formula  space group  experiment  functional  shear modulus [GPa]  Young's modulus [GPa]  Poisson ratio  density [g/cm³]  hydrostatic bulk modulus [GPa]  universal anisotropy index
intermetallic Y2CuAl2  C2/m, No. 12  -  r2SCAN meta-GGA  43.4  109  0.26  4.52  74.7  0.17
LaScNi2Sn2  P-3m1  -  r2SCAN meta-GGA  48.8  124  0.28  7.12  90.5  0.36
YSc2ZnN  P4/mmm  -  r2SCAN meta-GGA  74.0  179  0.21  4.64  102  0.13
intermetallic Ta2VW3  P4/mmm, No. 123  -  r2SCAN meta-GGA  63.8  177  0.38  16.6  256  0.31
calcium zinc fluoride Ca2ZnF8  P-1, No. 2  -  r2SCAN meta-GGA  24.3  65.2  0.34  3.38  66.3  2.0
intermetallic Zr2Au6Al  C2/m, No. 12  -  r2SCAN meta-GGA  38.0  105  0.38  14.1  151  4.0
intermetallic Ca2IrPd3Ga4  P-4m2, No. 115  -  r2SCAN meta-GGA  27.0  74.6  0.38  7.79  104  0.41
molybdenum chromium boride Mo2Cr3B4  P21/c, No. 14  -  r2SCAN meta-GGA  186  460  0.24  7.58  291  0.23
intermetallic Ti5VGa2  P-4m2, No. 115  -  r2SCAN meta-GGA  65.2  166  0.27  5.61  120  0.05
intermetallic Mg6NiPt5  Cmmm, No. 65  -  r2SCAN meta-GGA  62.4  161  0.29  10.7  130  1.0
OsO3F2  P21/c, No. 14  -  r²SCAN+rVV10  17.1  41.3  0.21  6.02  23.6  0.56
zirconium iodide ZrI3  P63/mcm, No. 193  density 5.18 g/cm³ (hexagonal)  r²SCAN+rVV10  11.7  28.1  0.20  5.18  14.2  0.98
barium vanadium oxide Ba2V3O9  P21, No. 4  -  r²SCAN+U  30.6  77.3  0.26  4.54  48.4  1.2
intermetallic BaSrAg2  Fm-3m, No. 225  -  r2SCAN meta-GGA  13.3  34.4  0.30  5.73  28.1  0.00
intermetallic MgCu2Zn9  P6/mmm, No. 191  -  r2SCAN meta-GGA  39.8  104  0.31  7.16  86.4  0.85
Ba3Sr3Bi2N2  P63/mmc  -  r²SCAN+rVV10  31.6  74.8  0.18  6.06  39.3  0.02